Calculations on a periodically ordered alloy containing 1 Mn_Ga per 8 Ga lattice sites in GaAs (space group F-43m, #216) (neutral Ga7MnAs8 supercell, space group F-43m, (111)[11-2] shear, all other stress components relaxed) with r2SCAN yield a net magnetic moment of the 16-atom cell under a shear strain of 35% of 4.08 μ_B, a net magnetic moment of the 16-atom cell under a shear strain of 35.9% of 4.08 μ_B, a net magnetic moment of the 16-atom cell under a shear strain of 36.8% of 4.06 μ_B and a net magnetic moment of the 16-atom cell under a shear strain of 38.5% of 4.03 μ_B.

With PBEsol, we obtain for Co (space group P63/mmc, #194) ((0001)[1-100] shear with a fixed superimposed hydrostatic pressure of 8 GPa, other stresses relaxed to their hydrostatic values, stress and strain in excess of the hydrostatic preload) a net magnetic moment of the 2-atom cell under a shear strain of 0% of 3.1 μ_B, a net magnetic moment of the 2-atom cell under a shear strain of 1.4% of 3.1 μ_B, a net magnetic moment of the 2-atom cell under a shear strain of 3.5% of 3.1 μ_B, a net magnetic moment of the 2-atom cell under a shear strain of 7% of 3.11 μ_B, a net magnetic moment of the 2-atom cell under a shear strain of 8.8% of 3.12 μ_B and a net magnetic moment of the 2-atom cell under a shear strain of 9.6% of 3.12 μ_B.